Computed values

Within HSE06 hybrid DFT, Nb<sub>Si</sub> in alpha-quartz silica [P3<sub>2</sub>21] (charge 0, spin 1/2, about C2 symmetry, nucleus: O with 2 Si at 1.62 Å, 3.49 Å from the atom with the most spin, mean of 2 alike) is found to have a principal ¹⁷O hyperfine value (smallest in size) of -1.53 MHz, a principal ¹⁷O hyperfine value (middle in size) of -1.56 MHz, a principal ¹⁷O hyperfine value (largest in size) of -2.64 MHz and a core-polarization part of the isotropic ¹⁷O hyperfine coupling of 0.08 MHz.
Within r2SCAN-D4//ωB97X-D3(BJ), the gas-phase ion-pair formation e⁻ + 1,4-C6H4(NH2)2 → C6H7N2⁺ (SMILES [NH]c1ccc(N)cc1) + H⁻ + e⁻ (parent molecule: 1,4-diaminobenzene) (remark: not checked against measurements) is found to have a thermochemical threshold energy at 0 K of 9.56 eV.
the reaction NiCl* + H* → Ni* + HCl* on Ni-terminated δ-Ni2Si(100) (axes b < a < c) was studied in harmonic transition-state theory on r2SCAN+rVV10//rev-vdW-DF2 (remark: the same calculation in rev-vdW-DF2 missed its lab check on barriers; the saddle is mainly another motion than the bond's breaking), where its log10 of the forward rate constant in s⁻¹ (200 °C, per site at unit coverages) equals -1.8, its log10 of the forward rate constant in s⁻¹ (300 °C, per site at unit coverages) equals 0.9, its log10 of the forward rate constant in s⁻¹ (400 °C, per site at unit coverages) equals 2.9 and its log10 of the backward rate constant in s⁻¹ (300 °C, per site at unit coverages) equals 12.2.
aqueous [WOF6]²⁻ (pentagonal bipyramidal, singlet) was studied in B3LYP-D4/C-PCM with no outer waters, where its highest harmonic wavenumber equals 949 cm-1.